## antipolar Pbca HfO2 (211) slab in vacuum (5 cation layers), indexed with a = 10.0 Å, b = 5.2 Å, c = 5.0 Å, no adsorbates
r2SCAN+rVV10 results
remark: this method missed its lab check
expansion (+) or contraction (−) of the 1–2 cation layer spacing relative to bulk (numbering starts at the outermost layer, both faces averaged): 0.3 %
expansion (+) or contraction (−) of the 2–3 cation layer spacing relative to bulk (numbering starts at the outermost layer, both faces averaged): 0.1 %

## freestanding (110)-oriented Hf0.5Zr0.5O2 thin film 8 cation layers thick, cut from the ferroelectric orthorhombic Pca2_1 phase, polarization along the c axis, alternating Hf/Zr layers, coverage of 2 H2O per 37 Å² on each surface
r2SCAN+rVV10 results
remark: not checked against measurements; sensitive to the arrangement of H
deviation of the cation interplanar spacing d_1,2 from its bulk value (planes indexed from the higher-vacuum-level surface): 1.5 %
deviation of the cation interplanar spacing d_2,3 from its bulk value (planes indexed from the higher-vacuum-level surface): -1.0 %
deviation of the cation interplanar spacing d_3,4 from its bulk value (planes indexed from the higher-vacuum-level surface): 1.4 %
deviation of the cation interplanar spacing d_4,5 from its bulk value (planes indexed from the higher-vacuum-level surface): -0.6 %
deviation of the cation interplanar spacing d_5,6 from its bulk value (planes indexed from the higher-vacuum-level surface): 1.3 %
deviation of the cation interplanar spacing d_6,7 from its bulk value (planes indexed from the higher-vacuum-level surface): -0.8 %

## freestanding (110)-oriented tetragonal ZrO2 (P42/nmc) thin film with a thickness of 8 cation layers, indexed with a = 3.6 Å, b = 3.6 Å, c = 5.2 Å, no adsorbates
r2SCAN+rVV10 results
remark: this method missed its lab check; it may have no barrier to the lower form; only metastable
expansion (+) or contraction (−) of the 1–2 cation layer spacing relative to bulk (numbering starts at the outermost layer, both faces averaged): 2.9 %
expansion (+) or contraction (−) of the 2–3 cation layer spacing relative to bulk (numbering starts at the outermost layer, both faces averaged): 1.4 %
expansion (+) or contraction (−) of the 3–4 cation layer spacing relative to bulk (numbering starts at the outermost layer, both faces averaged): 0.6 %
expansion (+) or contraction (−) of the 4–5 cation layer spacing relative to bulk (numbering starts at the outermost layer, both faces averaged): 0.4 %